Simulation summary

Crystal  Space group  System  Functional  Mean atomic volume [A^3/atom]
Ba2Rh2Zn  Immm  -  PET-MAD-S 1.6 (machine-learned potential)  24.3
PtNi3Ge4  Pm  -  MACE-MPA-0 (machine-learned potential)  14.6
CuAgAl2S3Te  Cm  -  DFT-PBEsol  21.2
RbKCdO2  I4mm  -  MACE-MPA-0+D3(BJ) (machine-learned potential)  23.4
CsCl-type CoSi  Pm-3m  -3% biaxial strain in the (001) plane  DFT-r2SCAN  10.4
Ru8Cu  I4/mmm  -  DFT-PBEsol  13.2
vacancy-ordered double perovskite Rb2SeBr6  Fm-3m  [111] axis strained uniaxially by +1.2%  DFT-HSE06  34.7
W3MoO12  Pmmm  +0.8% biaxial strain in the (010) plane  DFT-r2SCAN  13.9
W6AgSe8  R-3  -  DFT-PBEsol  19.8
NbIrCoCu  F-43m  -  MS-PBEl  13.4
C2H2N2O  Pnma  under 1 GPa pressure  PBEsol+D4  10.1
Ta3Cd2  I4/mmm  -  DFT-r2SCAN  19.2